r2SCAN ΔSCF on r2SCAN+rVV10 geometries gives an O atom (bonded to C and Ti) of intact adsorbed Ti(OMe)4 on pristine Ir(111) (coverage = 0.98/nm2) (remark: not checked against measurements) a core-level O 1s binding-energy shift (relative to O bonded to C and Ti in gaseous Ti(OMe)4, after adding the adsorbate-free surface's work function) of -0.48 eV, an initial-state part of the O 1s shift (relative to O bonded to C and Ti in gaseous Ti(OMe)4, after adding the adsorbate-free surface's work function) of 1.56 eV and a final-state (screening) part of the O 1s shift (relative to O bonded to C and Ti in gaseous Ti(OMe)4, after adding the adsorbate-free surface's work function) of -2.04 eV.

DFT (PBEsol) gives the band of the Si-O stretch of O bonded to Ga and Si (mixed with the Ga-O stretch of O bonded to Ga and Si; one mode per cell) at the reacting site before the step O-H* + O-SiH3* → (O)2SiH2* + H2 (earlier: SiH3(NiPr2) binds at O-H and loses NiPr2 as HNiPr2) on a-InGaZnO$_{4}$ terminated by OH at an areal density of 6.9 nm⁻² (computational cell 1.2 nm² in area) (remark: one small patch, and a learned potential made the glass) a mean length of the stretching bonds of 1.632 Å.

DFT (PBEsol) gives random substitution of titanium by chromium in titanium disilicide (TiSi$_{2}$) in Fddd, #70 (36% Ti-site defects, equivalent to 11.9 in every 100 lattice sites, spins initialized ferromagnetically) a root-mean-square displacement of the atoms from their lattice sites of 0.05 Å and a largest principal strain against the perfect crystal at equal volume (in any cell, uncertain by up to 2 points) of 1.1 %.

r2SCAN meta-GGA predicts that InP (F-43m) with Cl on 3.12% of the P sites (6.1×10²⁰ cm⁻³) (periodic array of neutral dopants, at the undoped r2SCAN+rVV10 lattice, site symmetry m, no spin-orbit coupling) (remark: not checked against measurements; the host is distorted throughout the cell) has a calculated mean energy of the impurity band in the gap (above the valence band edge) of 0.21 eV, a calculated bottom of the impurity band in the gap (above the valence band edge) of 0.14 eV, a calculated top of the impurity band in the gap (above the valence band edge) of 0.25 eV, a filling of the impurity band in the gap of 100 %, a share on Cl of the impurity band in the gap of 9 % and a share on Cl's neighbors of the impurity band in the gap of 34 %.